DFT results

Formula & Theory & Remark & Result \\
\hline
single Br atom on free-standing graphene, V6 pore, 6 rim C–H terminations (one H per rim atom) & transition-state theory on rev-vdW-DF2 on r2SCAN+rVV10 geometries & not checked against measurements; the atom probably desorbs more easily than it passes; rough, by a factor of ten or more; no tunnelling & log₁₀ of the rate in s⁻¹ of crossing the membrane's permeation barrier from the landing site (T = 25 °C) -26.7; log₁₀ of the rate in s⁻¹ of crossing the membrane's permeation barrier from the landing site (T = 400 °C) -5.4 \\
one He atom on free-standing 1H-MoS$_2$ monolayer doped with one O on an upper-face S site & transition-state theory on HSE06-D3(BJ) on r2SCAN+rVV10 geometries & not checked against measurements; rough, by a factor of ten or more; no tunnelling & log10 k (through-sheet barrier-crossing rate k in s⁻¹ per opening, from gas at 1 bar, 25 °C) -85.8; log10 k (through-sheet barrier-crossing rate k in s⁻¹ per opening, from gas at 1 bar, 400 °C) -34.3 \\
system of one He atom and a single unsupported 1H-MoSe$_2$ sheet without defects & transition-state theory on r2SCAN+rVV10 & not checked against measurements; rough, by a factor of ten or more; no tunnelling & log10 k (through-sheet barrier-crossing rate k in s⁻¹ per opening, from gas at 1 bar, 25 °C) -71.7; log₁₀ of the preexponential factor A in s⁻¹ for crossing the membrane, per opening, from gas at 25 °C and 1 bar 5.9; log10 k (through-sheet barrier-crossing rate k in s⁻¹ per opening, from gas at 1 bar, 400 °C) -28.0; log₁₀ of the preexponential factor A in s⁻¹ for crossing the membrane, per opening, from gas at 400 °C and 1 bar 6.4 \\